PBEsol predicts that Ni2AsBi in P-6m2 has a density of states within about 0.2 eV of the Fermi energy of 0.606 states/eV per atom and an average Fermi velocity of 5.610 10⁵ m/s. PBEsol predicts that a slab model of the (110) surface of ZrS (approximately 8 Å thick, with Te on the outermost S sites) has a density of states within about 0.2 eV of the Fermi energy of 0.866 states/eV per atom.